Computed values

## layer of atomic O on the Ru(10-10) surface, O at a coverage of 10.1 × 10¹⁸ atoms m⁻²
BEEF-vdW on rescaled rev-vdW-DF2 geometries results
remark: the same calculation in rev-vdW-DF2 missed its lab check on pure metals
mean adsorption energy per O atom, O taken from gaseous H2O minus H2, negative if exothermic: 0.01 eV